First-principles data

Crystal & Space group & Case & Method & Remark & Result \\
\hline
K$_5$NCl$_2$ & R$\bar{3}$m & - & PET-MAD-S 1.6 (machine-learned potential) & without LO-TO splitting & highest optical phonon frequency at Γ 307 1/cm \\
Ba$_3$AlN$_3$ & P6$_3$/m & - & PET-OMat-S+D3(BJ) (machine-learned potential) & - & lattice thermal conductivity (κ$_{xx}$ + κ$_{yy}$ + κ$_{zz}$)/3 at room temperature 2.682 W/mK; κ$_{lat}$ ⊥ c at room temperature 2.101 W/mK; lattice thermal conductivity in the c direction at room temperature 3.842 W/mK; isotropic average of the lattice thermal conductivity tensor at room temperature in the absence of isotopic disorder 2.687 W/mK \\
MgHg$_3$SSe$_2$Te & Cm & -2.4% biaxial strain in the (100) plane & PBEsol & - & V/N 27.8 Å³ per atom \\
GaSbO$_4$ & P2$_1$/c & - & LDA & - & formation enthalpy -1.73 eV/atom \\
LaAgOS & P4/nmm & - & r²SCAN & - & single-crystal elastic constant C33 96.64 GPa; single-crystal elastic constant C44 32.02 GPa; Poisson's ratio (Hill) 0.293; longitudinal sound velocity v$_l$ (polycrystalline) 4.482 km/s; transverse elastic wave velocity in the polycrystal 2.424 km/s; Debye temperature derived from elastic moduli 303.1 K \\
CaMgSi$_2$Al & I$\bar{4}$m2 & on the lattice of CaMgGa2Al & LDA & - & electronic DOS in a window of about ±0.2 eV centered on the Fermi energy 0.376 states/eV per atom \\
CoRh$_3$Si$_8$ & P422 & - & HSE06 & - & electronic DOS in a window of about ±0.4 eV centered on the Fermi energy 0.244 states/eV per atom; Γ-point frequency of the computational cell's topmost phonon branch 446.9 1/cm; E$_{mix}$ (ref. CoSi$_2$ and RhSi$_2$, both I4/mcm) 17.38 meV atom⁻¹ \\
Hf3Nb3Pd2 & Immm & - & PBEsol & - & V/N 18.1 Å³ per atom \\
CoNi$_3$Mn$_2$ & P2/m & - & vdW-DF & not the ground state & theoretical band gap E$_g$ 0.00 eV \\
AgHg$_2$InTe$_4$ & I$\bar{4}$2m & - & r²SCAN & - & Γ-point frequency of the computational cell's topmost phonon branch 160.6 1/cm \\
Eu$_2$Mg$_4$AgAu & Amm2 & - & HSE06 & - & formation enthalpy -0.35 eV/atom \\
Y$_2$CN$_2$O$_2$ & P$\bar{3}$m1 & - & r²SCAN & - & lowest zone-center optical phonon frequency (negative if imaginary) 121.1 1/cm; average high-frequency dielectric constant 3.797; orientationally averaged refractive index in the long-wavelength limit 1.949; birefringence n$_∥$ − n$_⊥$ relative to the optic axis 0.281 \\
rhombohedral Sb & R$\bar{3}$m & +3.38% shear strain between [1-100] and [0001] & r2SCAN+D3(BJ) & - & electronic DOS in a window of about ±0.2 eV centered on the Fermi energy 0.057 states/eV per atom \\
CsAgAlF$_6$ & C2 & - & v2-sregTM & - & electronic DOS in a window of about ±0.2 eV centered on the Fermi energy 0.637 states/eV per atom \\
Y3AlSb4 & R3m & - & WC & - & orientationally averaged effective hole mass (harmonic average) 1.171 m_e \\
RbMgAsBr$_6$ & P312 & - & PET-OMat-S (machine-learned potential) & - & single-crystal elastic constant C11 28.57 GPa; single-crystal elastic constant C12 11.86 GPa; single-crystal elastic constant C13 9.88 GPa; single-crystal elastic constant C33 4.48 GPa; single-crystal elastic constant C44 4.67 GPa; Γ-point frequency of the computational cell's topmost phonon branch 252.8 1/cm \\
In$_4$SeS$_3$ & Cm & -0.5% biaxial strain in the (100) plane & r2SCAN+D3(BJ) & - & energy difference ΔE with respect to the unstrained lattice 0.402 meV atom⁻¹; average in-plane stress (tensile positive) -0.475 GPa \\
CaPt2SiGe & I4mm & - & HSE06 & - & V/N 18.1 Å³ per atom \\
LaAgPt$_2$Al$_2$ & Cccm & - & HSE06 & without LO-TO splitting & highest optical phonon frequency at Γ 373 1/cm \\
α-V$_2$O$_5$ & - & +3% biaxial strain in the (100) plane, other dimensions held & PBEsol & - & energy difference ΔE with respect to the unstrained lattice 9.596 meV atom⁻¹; average in-plane stress (tensile positive) 3.730 GPa \\
CsAgPo & P4/nmm & +3% biaxial strain in the (001) plane, other dimensions held & PBEsol+D3(BJ)-ATM+SOC & without LO-TO splitting & highest optical phonon frequency at Γ 93 1/cm \\
YSc$_2$Pd$_3$ & P4/mmm & - & PET-OMat-S (machine-learned potential) & - & G$_{VRH}$ 32.62 GPa; VRH Young's modulus 88.32 GPa; single-crystal elastic constant C11 136.1 GPa; single-crystal elastic constant C12 82.21 GPa; single-crystal elastic constant C13 81.47 GPa; single-crystal elastic constant C33 143.8 GPa \\
Mo$_2$Si & P$\bar{3}$1m & - & PET-OMAD-S (machine-learned potential) & - & formation enthalpy 0.29 eV/atom \\
TiPdCoGa & F-43m & - & HSE06 & - & V/N 14.0 Å³ per atom \\